{"compound": "Mg3In2Ga", "space_group": "Cmmm", "system": "(010) surface, 20.4 Å film", "method": "HSE06 hybrid DFT", "remark": "doubtful: it includes the strain energy of another functional's geometry", "E_surf [J/m^2]": 0.65}
{"compound": "Hf3RhAu2Al3(10-10)", "space_group": "P-62m, hexagonal", "system": "film thickness 5.8 Å", "method": "PET-MAD-S 1.6 (machine-learned potential)", "E_surf [J/m^2]": 2.11}
{"compound": "MoNi2Al(110)", "space_group": "P4/mmm, tetragonal", "system": "film thickness 3.8 Å", "method": "r²SCAN+rVV10", "remark": "doubtful: it includes the strain energy of another functional's geometry", "E_surf [J/m^2]": 2.38}
{"compound": "MgLaSi2(110)", "space_group": "I41/amd, tetragonal", "system": "film thickness 7.6 Å", "method": "mBEEF", "remark": "doubtful: it includes the strain energy of another functional's geometry", "E_surf [J/m^2]": 0.98}
{"compound": "CoPt3Cu2(110)", "space_group": "Pmm2, orthorhombic", "system": "film thickness 4.3 Å", "method": "PET-OMat-S (machine-learned potential)", "E_surf [J/m^2]": 1.53}
{"compound": "Nb3Rh(110)", "space_group": "Fm-3m, cubic", "system": "film thickness 4.5 Å", "method": "r2SCAN meta-GGA", "E_surf [J/m^2]": 2.24}
{"compound": "ZrRuAl(100)", "space_group": "Cmcm, orthorhombic", "system": "film thickness 4.1 Å", "method": "r²SCAN+SOC", "remark": "doubtful: it includes the strain energy of another functional's geometry", "E_surf [J/m^2]": 2.09}
{"compound": "HfTiNi2Si2", "space_group": "R3m", "system": "(11-20) surface, 7.9 Å film", "method": "DFT (PBEsol)", "E_surf [J/m^2]": 2.55}
{"compound": "ordered Hg0.5Zn0.5S(010)", "space_group": "Pmc21, orthorhombic", "system": "film thickness 6.9 Å", "method": "r²SCAN+D3(BJ)-ATM", "E_surf [J/m^2]": 0.34}
{"compound": "Ti2HfMoC4(010)", "space_group": "C2/m, monoclinic", "system": "film thickness 4.6 Å", "method": "r²SCAN+SOC", "remark": "doubtful: it includes the strain energy of another functional's geometry", "E_surf [J/m^2]": 3.52}
{"compound": "SrCuGe", "space_group": "P63/mmc", "system": "(11-20) surface, 6.2 Å film", "method": "DFT (PBEsol)", "E_surf [J/m^2]": 1.03}
{"compound": "Ni2CuAl4(11-20)", "space_group": "R3m, rhombohedral", "system": "film thickness 6.9 Å", "method": "DFT (PBEsol)", "E_surf [J/m^2]": 1.50}